Computed values

Crystal	Space group	Method	Remark	Final-state energy for CH4 dissociation onto adjacent sites (r2SCAN) [eV]
(0001)-oriented hexagonal Sn3Th3Y2 surface	P6_3/mcm	DFT-r2SCAN	on (0001), C next to Y, H to Th and Y	-0.95
(103)-oriented tetragonal Ga2IrNiLa surface	P4/nmm	DFT-r2SCAN	on (103), next to Ir and La	-0.27